monoclinic HfO2 in P21/c, No. 14, substitutional carbon on the oxygen site paired with substitutional niobium on the hafnium site, defect charge 0, S = 1/2, O position (4 × Hf, d_avg = 2.20 Å), ~C1 point symmetry / r²SCAN on HSE06 geometries (remark: this charge is never the stable one) / total spin population on the C atoms: 0.68 electrons / total spin population on the Hf atoms: 0.10 electrons / total spin population on the Nb atoms: -0.01 electrons / total spin population on the O atoms: 0.23 electrons
C in Fd-3m, No. 227, substitutional lithium, net charge -1, S = 1 spin state, roughly Cs-symmetric / DFT-HSE06 / total spin population on the C atoms: 1.81 electrons / total spin population on the Li atoms: 0.19 electrons